DFT results

Crystal; Space group; Case; Method; Remark; Result
AuPd11GdCa3O16; Cm; -; r²SCAN; the magnetic order is undecided; magnetization M 0.22 μB per atom
CdBe4Te5; Imm2; -; r2SCAN+rVV10; -; "density 5.34 g/cc; energy relative to competing phases 29 meV/atom; atomization energy per atom 3.38 eV atom⁻¹"
Sn3AlCa4NaTe4O24; P312; -; r2SCAN+rVV10; -; magnetization M 0.00 μB per atom
W2NiPt3; Pma2; -; r²SCAN; -; "density 19.29 g/cc; energy relative to competing phases 12 meV/atom; atomization energy per atom 6.54 eV atom⁻¹; N(E_F) 0.42 per eV per atom"
ZrSn2 intermetallic; Fddd; (100) surface; r²SCAN; -; surface energy γ 1.11 J/m2
Ir2Rh5Ta4Hf2Sb7; C2; helium at an interstitial site (He_i); MS2; -; He-induced change in net cell magnetic moment (one atom added) 0.00 μ_B
sodium gallium tungsten nitride (Na3GaWN4); Pnna; -; PBEsol; -; mean atomic volume 15.0 Å³/atom
mercury cadmium telluride (HgCd3Te8); R-3; (10-11) surface; r2SCAN+rVV10; -; surface energy γ 0.32 J/m2
yttrium carbide (Y4C3); I-43d; -; HSE06; -; calculated bandgap 1.08 eV
lanthanum yttrium titanium oxide (LaYTiO5); P21/m; -; HSE06; -; calculated bandgap 5.14 eV
SnBaTeO6; P312; -; r²SCAN; -; magnetization M 0.00 μB per atom
sodium silver titanium oxide (NaAg3Ti2O6); C2/m; -; HSE06; -; calculated bandgap 2.66 eV
ZrGa2Se2S2(01-16); P3m1; -; r²SCAN; may be polar; surface energy γ 0.50 J/m2
cobalt aluminum oxide (CoAlO3); Pna21; -; r²SCAN; -; bulk modulus 267 GPa
sodium scandium indium selenide (Na2ScInSe4); P2/m; -; r²SCAN; -; calculated minimum direct energy gap 1.38 eV
barium hafnium selenide (BaHfSe3); Pnma; -; r²SCAN; -; "density 6.33 g/cc; energy relative to competing phases 28 meV/atom; atomization energy per atom 5.10 eV atom⁻¹"